cubic Pt2Cm2O7 (Fd-3m, No. 227) | r²SCAN | mean electron mass 1.20 m_e
rhombohedral ThPuCl6 (R-3, No. 148) | r2SCAN+rVV10 | energy of formation -2.41 eV/atom
rhombohedral Sc2SbSe (R-3m, No. 166) | r²SCAN | quadrupole coupling size (Sb) 6.57 MHz | highest NQR line (Sb) 1.97 MHz | field gradient Vzz (Se) -2.57 ×10²¹ V/m² | field gradient's asymmetry (Se) 0.00
tetragonal YScP (I4/mmm, No. 139) | r²SCAN | shear modulus 57.8 GPa | Young's modulus 141 GPa | Poisson ratio 0.22 | density 4.34 g/cm³ | hydrostatic bulk modulus 84.4 GPa | universal anisotropy index 0.08
Bi2CuF11 (P-1) | r2SCAN+U | largest spin moment within a sphere 0.78 μB
monoclinic BaSr5O6 (C2/m, No. 12) | r²SCAN | electrons per atom (filled shells, Ba 5p) 5.9 | band centre from the valence band top (filled shells, Ba 5p) -10.50 eV | electrons per atom (filled shells, O 2p) 5.4 | band centre from the valence band top (filled shells, O 2p) -0.82 eV
triclinic Fe4Ni7Pd (P-1, No. 2) | r²SCAN | resistivity times mean free path along worst axis 12.8 ×10⁻¹⁶ Ω m² | spin polarisation of current 81 %
TiCoNiSn (F-43m) | r²SCAN | sizes of spin moments (with spin-orbit coupling, Co) 1.45 μB